HgCN₂ (P2₁/c)
functional: r2SCAN+rVV10
electron eff. mass (10° off the (100) normal): 0.59 m_e
effective mass mn* for electrons 10° away from the c axis: 1.6 m_e
electron effective mass along [010]: 5.9 m_e

SrSnSeS (Pmm2)
functional: r2SCAN+rVV10
electron effective mass along [001]: 0.16 m_e
electron mass parallel to the a-axis: 0.37 m_e
electron effective mass along [010]: 0.62 m_e

sodium osmium oxide Na₂OsO₄ (P-62m)
functional: r²SCAN
effective mass of electrons in the (001) plane: 32 m_e
electron effective mass along [001]: 6.4 m_e

potassium platinum indium oxide K₂PtIn₂O₆ (C2/m)
functional: r²SCAN
effective mass of electrons at an angle of 6° to the crystallographic a axis: 0.41 m_e
electron effective mass along [010]: 0.44 m_e
electron effective mass at 6° from the normal to the ab plane: 0.51 m_e

Cu(C₄H₄N₂)(SCN) (P2₁)
functional: r2SCAN+rVV10
electron effective mass along [010]: 7.9 m_e
effective mass of electrons at an angle of 2° to the crystallographic a axis: 11 m_e

manganese fluoride Mn₂F₇ (P-1)
functional: r2SCAN+U+rVV10
effective electron mass at 11° to the [111] direction: 37 m_e

potassium manganese vanadium chloride KMnVCl₆ (P312)
functional: r2SCAN+U+rVV10
effective mass of electrons in the (001) plane: 3.6 m_e
electron effective mass along [001]: 13 m_e

radium indium oxide RaIn₂O₄ (P2₁/m)
functional: r²SCAN
electron mass parallel to the a-axis: 0.27 m_e
electron effective mass along [010]: 0.28 m_e
electron effective mass perpendicular to the ab plane: 0.33 m_e

ReH₇C₂O₅ (P-1)
functional: r2SCAN+rVV10
effective mass of electrons at an angle of 13° to the crystallographic b axis: 5.0 m_e
electron eff. mass (24° off the (100) normal): 8.6 m_e
electron effective mass at 2° from the normal to the ab plane: 49 m_e

cesium molybdenum bromide Cs₃MoBr₇ (Cm)
functional: r2SCAN+U+rVV10
electron effective mass along [010]: 2.0 m_e
electron eff. mass (3° off the (100) normal): 3.5 m_e
effective mass mn* for electrons 3° away from the c axis: 16 m_e

sodium copper aluminum phosphide Na₂CuAlP₂ (Ibam)
functional: r²SCAN
electron effective mass along [001]: 0.61 m_e
electron mass parallel to the a-axis: 0.68 m_e
electron effective mass along [010]: 0.82 m_e

C₄H₂₀MnN₄O₁₈V₆ (P-1)
functional: r2SCAN+U+rVV10
effective mass of electrons at an angle of 2° to the crystallographic a axis: 1.2 m_e
electron effective mass at 18° from the normal to the ab plane: 6.5 m_e
electron effective mass at 8° from the normal to the ac plane: 23 m_e

silver copper fluoride Ag₃CuF₆ (P2₁/c)
functional: r²SCAN
effective mass of electrons at an angle of 8° to the crystallographic a axis: 3.0 m_e
electron effective mass at 8° from the normal to the ab plane: 5.3 m_e

mullite-type Bi₂Ga₂Al₂O₉
functional: r²SCAN
electron mass parallel to the a-axis: 0.50 m_e
electron effective mass along [001]: 0.51 m_e
electron effective mass along [010]: 1.4 m_e

Na6Ge2Se7 (C2/c)
functional: r2SCAN+rVV10
electron effective mass at 5° from the normal to the ab plane: 0.44 m_e
electron mass transverse to that direction: 0.38 m_e

BiSc(PO₄)₂ (P-3m1)
functional: r²SCAN
effective mass of electrons in the (001) plane: 1.8 m_e
electron effective mass along [001]: 2.4 m_e